Simulation summary

crystal & system & method & remark & C 1s binding energy (referenced to the vacuum level of the adsorbate-free surface, calibrated to one measured line) [eV] \\
\hline
(101)-oriented α-cristobalite SiO$_{2}$ with a single-silanol surface concentration of 4.9 × 10¹⁴ cm⁻² & C atom (in C10H18HfNO; bonded to 3 H and C; one of 2 alike) of the adsorbed product of the step O-Hf(C5H5)(NMe2)2* + iPrOH → O-Hf(C5H5)(NMe2)(OiPr)* + HNMe2 (earlier: HfCp(NMe2)3 binds at O-H and loses NMe2 as HNMe2), adsorbate coverage of 0.61 per nm² & PBEsol ΔSCF on r2SCAN+rVV10 geometries & its lab check passed, but had no case like this; the product may have lower forms & 290.01 \\